DFT results

## single F-for-O substitution in a low-density model of amorphous InGaZnO4 at 5.24 g/cm³, O site, originally CN = 3 with r(O–Ga) = 1.82, 1.89 Å and r(O–Zn) = 2.03 Å
HSE06 hybrid DFT results
remark: a learned potential made the glass; not checked against measurements; one site in one model
Fermi level, counted upwards from the conduction band minimum, at which the ion takes two electrons and parts into a neutral O vacancy and a distant ion (charge +1): 0.62 eV

## F_O in amorphous In-Zn oxide (In:Zn = 1:3), O site, originally CN = 4 with r(Zn–O) = 1.92, 2.15 Å and r(In–O) = 2.17, 2.43 Å
HISS results
remark: a learned potential made the glass; not checked against measurements; one site in one model
Fermi level, counted upwards from the conduction band minimum, at which the ion takes two electrons and parts into a neutral O vacancy and a distant ion (charge +1): 0.57 eV